DFT results

Task: estimate the r2SCAN result for polar orthorhombic (Pca21) ZrO2 with Ge on 6.25% of the cation sites and Ti on 6.25% of the cation sites (stress-free, one quasi-random Zr28Ge2Ti2O64 cell, single domain, axis 1 the long one and 3 along the polarization as counted from fluorite) (remark: not checked against measurements; the polar phase is strongly distorted).
Answer: d33,f with in-plane substrate clamping, along c -6.04 pm/V